{"formula": "Ru", "sg": "P63/mmc, no. 194", "case": "freestanding 2.99 nm (0001) film, 14-atomic-layer slab, ordered H adsorption on the top side at a coverage of 7.9 × 10¹⁴ atoms/cm²", "xc": "DFT (r2SCAN)", "Fermi-level DOS normalized per conductor atom [states/(eV atom)]": 0.923}
{"formula": "Mo", "sg": "Im-3m, no. 229", "case": "ruthenium atoms randomly occupying molybdenum lattice sites, defect-to-lattice-site ratio 12.0:100", "xc": "r2SCAN on PBEsol geometries", "electronic density of states at the Fermi energy, N(E_F) [states/(eV atom)]": 0.77}
{"formula": "PdSi", "sg": "Pnma, no. 62", "case": "freestanding 1.84 nm (001) film, 24 atomic planes, both surfaces ending in Si 0.73 Å above the adjacent Pd plane as cut", "xc": "PBEsol on rescaled r2SCAN geometries", "electronic density of states at the Fermi energy, N(E_F) [states/(eV atom)]": 0.323}
{"formula": "TaSi2", "sg": "P6222", "case": "free-standing 1.31 nm thick (0001) film, 6 atomic layers", "xc": "PBEsol on rescaled r2SCAN geometries", "electronic density of states at the Fermi energy, N(E_F) [states/(eV atom)]": 0.700}
{"formula": "Cu", "sg": "Fm-3m, no. 225", "case": "niobium atoms randomly occupying copper lattice sites, defect-to-lattice-site ratio 12.0:100", "xc": "LDA on PBEsol geometries", "electronic density of states at the Fermi energy, N(E_F) [states/(eV atom)]": 0.49}
{"formula": "RhSi", "sg": "Pnma", "case": "randomly placed Cl atoms on Si sites, 6.0 per 100 lattice sites, or 12% of the Si sites", "xc": "DFT-PBEsol", "remark": "a cell changed shape, which a film might not allow", "electronic density of states at the Fermi energy, N(E_F) [states/(eV atom)]": 0.32}
{"formula": "AlNi", "sg": "Pm-3m, no. 221", "case": "zirconium atoms randomly occupying aluminum lattice sites, 2.8 defects per 100 lattice sites, i.e. 6% of the Al sublattice", "xc": "r2SCAN on PBEsol geometries", "electronic density of states at the Fermi energy, N(E_F) [states/(eV atom)]": 0.38}
{"formula": "LaSi2", "sg": "I41/amd, no. 141", "case": "disorder due to antisite defects, long-range order parameter S = 0.74, with 1 fully ordered and 0 fully disordered", "xc": "LDA on PBEsol geometries", "remark": "from only two cells; the lattice partly rebuilt itself on relaxing; a cell changed shape, which a film might not allow; not fully relaxed", "electronic density of states at the Fermi energy, N(E_F) [states/(eV atom)]": 0.52, "energy per atom relative to the perfect crystal [eV atom⁻¹]": 0.182}
{"formula": "Al2Cu", "sg": "I4/mcm, no. 140", "case": "antimony atoms randomly occupying aluminum lattice sites, 11.9 defects per 100 lattice sites, i.e. 18% of the Al sublattice", "xc": "r2SCAN on PBEsol geometries", "remark": "not fully relaxed", "electronic density of states at the Fermi energy, N(E_F) [states/(eV atom)]": 0.26}
{"formula": "amorphous phase of Ru30W45N25", "case": "melt-and-quench method", "xc": "r2SCAN on PBEsol geometries", "remark": "a learned potential made the glass", "D(E_F) [states/(eV atom)]": 0.55}
{"formula": "Al2Au", "sg": "Fm-3m, no. 225", "case": "freestanding 1.06 nm (110) film, 5-atomic-layer-thick film", "xc": "RPBE on rescaled r2SCAN geometries", "electronic density of states at the Fermi energy, N(E_F) [states/(eV atom)]": 0.423}
{"formula": "Al2Sc", "sg": "Fd-3m", "case": "free-standing 0.65 nm thick (111) film, 5 atomic layers, both faces Al-terminated and cut 1.64 Å above the next Sc layer", "xc": "PBEsol on rescaled r2SCAN geometries", "electronic density of states at the Fermi energy, N(E_F) [states/(eV atom)]": 0.590}
{"formula": "AlRu", "sg": "Pm-3m, no. 221", "case": "indium atoms randomly occupying ruthenium lattice sites, 11.8 defects per 100 lattice sites, i.e. 24% of the Ru sublattice", "xc": "r2SCAN on PBEsol geometries", "electronic density of states at the Fermi energy, N(E_F) [states/(eV atom)]": 0.30}
{"formula": "amorphous phase of Ru36Si24N40", "case": "melt-and-quench method", "xc": "LDA on PBEsol geometries", "remark": "some light atoms bonded to each other; its elements have begun to separate, so it may depend on the cell's size; not fully relaxed; a learned potential made the glass", "D(E_F) [states/(eV atom)]": 0.45}
{"formula": "Rh", "sg": "Fm-3m, no. 225", "case": "suspended 1.67 nm diameter [110]-oriented nanowire, 43 atoms/cell", "xc": "RPBE on rescaled r2SCAN geometries", "remark": "functionals differ widely on its moments", "electronic density of states at the Fermi energy, N(E_F) [states/(eV atom)]": 1.80}
{"formula": "W", "sg": "Im-3m, no. 229", "case": "niobium atoms randomly occupying tungsten lattice sites, defect-to-lattice-site ratio 6.0:100", "xc": "r2SCAN on PBEsol geometries", "electronic density of states at the Fermi energy, N(E_F) [states/(eV atom)]": 0.39}